amorphous InZnO_x (In/Zn = 1/5), Zn atom (bonded to 4 O; 3.86 Å from the defect) at an O vacancy (charge 0; the missing O was bonded to 1 In and 3 Zn; nearest metals Zn at 1.7 Å, Zn at 1.9 Å, Zn at 2.0 Å, In at 2.6 Å and Zn at 3.1 Å)
functional: LAK on r2SCAN geometries
remark: such values missed their lab check; a learned potential made the glass; it may ionize in a larger cell
C_Q(⁶⁷Zn): -36.6 MHz

amorphous InZnO_x (In/Zn = 1/1), Zn atom (bonded to 4 O; 3.45 Å from the defect) at interstitial H (charge +1; as a hydroxyl; nearest metals In at 2.6 Å, In at 2.7 Å, In at 2.7 Å, In at 2.8 Å and In at 2.9 Å)
functional: HSE06 on r2SCAN geometries
remark: such values missed their lab check; a learned potential made the glass
C_Q(⁶⁷Zn): 18.1 MHz

amorphous InZnO_x (In/Zn = 1/2), Zn atom (neighbours O at 1.88, 1.96 and 2.02 Å; H at 1.68 Å; nearest metal Zn at 2.72 Å; 1.68 Å from the defect) at an O vacancy holding two H (charge +2; as one H on metal and a hydroxyl; the missing O was bonded to 1 In and 3 Zn; nearest metals Zn at 1.7 Å, In at 1.9 Å, Zn at 2.2 Å, Zn at 2.7 Å and In at 3.3 Å)
functional: LAK on r2SCAN geometries
remark: such values missed their lab check; a learned potential made the glass
C_Q(⁶⁷Zn): -23.4 MHz
EFG asymmetry parameter η: 0.45

amorphous In-Ga-Zn oxide (In:Ga:Zn = 5:1:6), Zn atom (neighbours O at 1.92, 1.95, 2.05 and 2.12 Å; nearest metal Zn at 2.80 Å; 2.23 Å from the defect) at interstitial H (charge +1; as a hydroxyl; nearest metals Zn at 2.2 Å, In at 2.5 Å, Zn at 2.5 Å, In at 2.5 Å and In at 2.6 Å)
functional: r²SCAN
remark: such values missed their lab check; a learned potential made the glass
C_Q(⁶⁷Zn): 28.7 MHz
EFG asymmetry parameter η: 0.38

amorphous In-Ga-Zn oxide (In:Ga:Zn = 2:1:3), Zn atom (bonded to 4 O; 3.46 Å from the defect) at an O vacancy holding one H (charge +1; as H on metal; the missing O was bonded to 4 In; nearest metals In at 2.1 Å, In at 2.2 Å, In at 2.4 Å, In at 2.7 Å and Zn at 3.0 Å)
functional: LAK on r2SCAN geometries
remark: such values missed their lab check; a learned potential made the glass
C_Q(⁶⁷Zn): -26.1 MHz

amorphous In-Ga-Zn-O (In:Ga:Zn = 1:3:2), Zn atom (bonded to 4 O and 1 H; to 5 O without the defect; 1.85 Å from the defect) at an O vacancy with one H 3.9 Å away (charge -1; as H on metal; the missing O was bonded to 1 Ga and 3 Zn; the metals nearest to the vacant site are Ga at 1.6 Å, Zn at 1.6 Å, Ga at 2.0 Å, Ga at 3.2 Å and Ga at 3.3 Å)
functional: r²SCAN
remark: such values missed their lab check; a learned potential made the glass; it may ionize in a larger cell; metals trap two of the electrons, and in HSE06 such forms are almost never as stable as charge +1
C_Q(⁶⁷Zn): -27.1 MHz
EFG asymmetry parameter η: 0.42

amorphous In-Zn oxide (In:Zn = 1:3), Zn atom (bonded to 4 O at 1.93 to 2.10 Å), defect-free, quenched sample 6
functional: LAK on r2SCAN geometries
remark: such values missed their lab check; a learned potential made the glass
C_Q(⁶⁷Zn): 22.6 MHz

amorphous InGaZnO4 of low density (5.24 g/cm³), Zn atom (bonded to 4 O; 3.10 Å from the defect) at interstitial H (charge -1; as a hydroxyl; nearest metals Zn at 2.5 Å, Zn at 2.6 Å, In at 2.8 Å, Ga at 2.9 Å and Zn at 3.1 Å)
functional: HSE06 on r2SCAN geometries
remark: such values missed their lab check; a learned potential made the glass; the structure isn't a minimum in HSE06; metals trap two of the electrons, and in HSE06 such forms are almost never as stable as charge +1
C_Q(⁶⁷Zn): 12.6 MHz

amorphous Ga-Zn oxide (Ga:Zn = 1:2), Zn atom (bonded to 4 O; 3.98 Å from the defect) at an O vacancy holding one H (charge +1; as H on metal; the missing O was bonded to 4 Zn; nearest metals Zn at 1.7 Å, Zn at 1.9 Å, Zn at 2.1 Å, Zn at 2.4 Å and Zn at 3.4 Å)
functional: r²SCAN
remark: such values missed their lab check; a learned potential made the glass
C_Q(⁶⁷Zn): 34.5 MHz
EFG asymmetry parameter η: 0.29

amorphous In-Ga-Zn-O (In:Ga:Zn = 4:1:1), Zn atom (bonded to 4 O; 3.68 Å from the defect) at an O vacancy with one H 4.0 Å away (charge -1; as H on metal; the missing O was bonded to 4 In; the metals nearest to the vacant site are In at 1.7 Å, In at 1.9 Å, In at 2.0 Å, Zn at 3.7 Å and Ga at 3.8 Å)
functional: LAK on r2SCAN geometries
remark: such values missed their lab check; a learned potential made the glass; metals trap two of the electrons, and in HSE06 such forms are almost never as stable as charge +1
C_Q(⁶⁷Zn): -25.9 MHz

amorphous GaZnO_x (Ga/Zn = 1/5), Zn atom (neighbours O at 1.91, 1.93, 2.01 and 2.01 Å; nearest metal Zn at 2.77 Å; 2.27 Å from the defect) at interstitial H (charge +1; as a hydroxyl; nearest metals Zn at 2.3 Å, Zn at 2.5 Å, Zn at 2.5 Å, Zn at 2.6 Å and Zn at 2.7 Å)
functional: HSE06 on r2SCAN geometries
remark: such values missed their lab check; a learned potential made the glass
C_Q(⁶⁷Zn): 15.1 MHz
EFG asymmetry parameter η: 0.74

amorphous In-Ga-Zn-O (In:Ga:Zn = 1:1:2), Zn atom (neighbours O at 1.94, 1.97 and 2.06 Å; H at 1.85 Å; nearest metal In at 2.97 Å; 1.85 Å from the defect) at an O vacancy holding one H (charge -1; as H on metal; the missing O was bonded to 2 In and 2 Zn; nearest metals Zn at 1.7 Å, Zn at 2.0 Å, In at 2.1 Å, In at 2.1 Å and In at 3.1 Å)
functional: HSE06 on r2SCAN geometries
remark: such values missed their lab check; a learned potential made the glass; it may ionize in a larger cell; metals trap two of the electrons, and in HSE06 such forms are almost never as stable as charge +1
C_Q(⁶⁷Zn): -28.0 MHz
EFG asymmetry parameter η: 0.63

amorphous GaZnO_x (Ga/Zn = 5/1), Zn atom (bonded to 4 O; to 6 O without the defect; 2.69 Å from the defect) at an O vacancy (charge 0; the missing O was bonded to 3 Ga and 1 Zn; nearest metals Ga at 1.6 Å, Ga at 1.8 Å, Ga at 2.1 Å, Zn at 2.7 Å and Ga at 3.5 Å)
functional: LAK on r2SCAN geometries
remark: such values missed their lab check; a learned potential made the glass
C_Q(⁶⁷Zn): -19.0 MHz

amorphous In-Ga-Zn oxide (In:Ga:Zn = 1:1:4), Zn atom (bonded to 5 O; 3.67 Å from the defect) at an O vacancy (charge 0; the missing O was bonded to 1 Ga and 2 Zn; nearest metals Ga at 1.5 Å, Zn at 1.7 Å, Zn at 2.2 Å, Zn at 3.1 Å and Zn at 3.2 Å)
functional: HSE06 on r2SCAN geometries
remark: such values missed their lab check; a learned potential made the glass
C_Q(⁶⁷Zn): -22.1 MHz

amorphous In-Ga-Zn oxide (In:Ga:Zn = 5:1:3), Zn atom (bonded to 4 O; 2.95 Å from the defect) at interstitial H (charge -1; as a hydroxyl; nearest metals In at 2.3 Å, Zn at 2.5 Å, In at 2.5 Å, In at 2.7 Å and Zn at 3.0 Å)
functional: r²SCAN
remark: such values missed their lab check; a learned potential made the glass; metals trap two of the electrons, and in HSE06 such forms are almost never as stable as charge +1; includes a lasting rearrangement of the glass
C_Q(⁶⁷Zn): -17.8 MHz
EFG asymmetry parameter η: 0.54

amorphous In-Ga-Zn oxide (In:Ga:Zn = 2:1:2), Zn atom (with a share of the trapped electrons; neighbours O at 2.10, 2.13, 2.15 and 2.27 Å; nearest metal Ga at 2.61 Å; 1.92 Å from the defect) at an O vacancy (charge 0; the missing O was bonded to 2 Ga and 1 Zn; nearest metals Ga at 1.3 Å, Zn at 1.9 Å, Ga at 2.7 Å, Zn at 2.8 Å and In at 3.4 Å)
functional: HSE06 on r2SCAN geometries
remark: such values missed their lab check; a learned potential made the glass; includes a lasting rearrangement of the glass; the sign means little, as η is near 1
C_Q(⁶⁷Zn): -11.6 MHz
EFG asymmetry parameter η: 0.98